The initial uptake of tricarbonyl(1,3-cyclohexadiene)ruthenium after the inhibitor (dimethylamino)trimethylsilane (100 Pa; a full layer wherever it stays) on clean TiN(100) versus amorphous SiO2 with a surface OH density of 4.1 per nm² (p_precursor = 10 Pa) was studied in transition-state theory on optB88-vdW//r2SCAN+rVV10 (no better than guessing on published processes) (remark: r2SCAN+rVV10 missed its lab check on sticking probabilities; first steps on ideal surfaces, not a film's selectivity; one patch of a glass that a learned potential made; the limits are for a further step that takes 1 s or no time; the slab has a lower form; this approach missed its lab check on selectivity; uptake on SiO2 is rough; uptake on TiN(100) may be too high), where its lower limit of log10 of the uptake rate on TiN(100) over that on SiO2 (150 °C) equals 17.6, its lower limit of log10 of the uptake rate on TiN(100) over that on SiO2 (250 °C) equals 13.9, its upper limit of log10 of the uptake rate on TiN(100) over that on SiO2 (150 °C) equals 53.3 and its upper limit of log10 of the uptake rate on TiN(100) over that on SiO2 (250 °C) equals 44.0.